[r²SCAN] Na3As-type Li3P: rigidity modulus = 36 GPa, elastic modulus = 84 GPa
[r²SCAN] BaBe4O5 (Cmm2): rigidity modulus = 62 GPa, elastic modulus = 158 GPa
[r²SCAN] BaSc2Se4 (Cmcm): rigidity modulus = 32 GPa, elastic modulus = 82 GPa
[r²SCAN] MoOsSi (Pnma, orthorhombic), spin polarisation off: rigidity modulus = 99 GPa, elastic modulus = 266 GPa
[r²SCAN] CeBeN2 (Cmcm, orthorhombic): rigidity modulus = 91 GPa, elastic modulus = 235 GPa
[r2SCAN+rVV10] Y3RhTe4 (Amm2, orthorhombic): rigidity modulus = 26 GPa, elastic modulus = 66 GPa
[r²SCAN] Hf3Co2RuSn3 (P-62m, hexagonal): rigidity modulus = 76 GPa, elastic modulus = 196 GPa
[r²SCAN] HfRu11 (P-62m, hexagonal): rigidity modulus = 162 GPa, elastic modulus = 412 GPa